First-principles data

When AgYSi (space group P2_1/m, #11) is calculated with r²SCAN, the states at the Fermi level per eV per atom of its element (Y 4d) is 0.17, the states at the Fermi level per eV per atom of its element (Ag 4d) is 0.015 and the states at the Fermi level per eV per atom of its element (Si 3p) is 0.055. We ran r²SCAN on Sc5In2Sb (space group I4/mcm) and found that its electrons per atom (filled shells, Sc 3d) is 1.8, its band centre from the Fermi level (filled shells, Sc 3d) is -1.36 eV, its electrons per atom (filled shells, In 5s) is 1.2, its band centre from the Fermi level (filled shells, In 5s) is -5.90 eV, its electrons per atom (filled shells, In 5p) is 2.7 and its band centre from the Fermi level (filled shells, In 5p) is -2.00 eV. We ran r²SCAN on Sc2Ni12Ge7 (space group P-6) and found that its plasma frequency is 2.11 eV, its rms Fermi velocity is 2.48 ×10⁵ m/s, its resistivity times mean free path is 29.0 ×10⁻¹⁶ Ω m², its lowest plasma frequency is 1.85 eV, its highest plasma frequency is 2.56 eV and its resistivity times mean free path along best axis is 21.9 ×10⁻¹⁶ Ω m². We ran r²SCAN on Sc6AsSe3S2 (space group C2/m, #12) and found that its states at the Fermi level per eV per atom of its element (Sc 3d) is 0.81, its states at the Fermi level per eV per atom of its element (As 4s) is 0.006, its states at the Fermi level per eV per atom of its element (As 4p) is 0.068, its states at the Fermi level per eV per atom of its element (Se 4p) is 0.069 and its states at the Fermi level per eV per atom of its element (S 3p) is 0.031.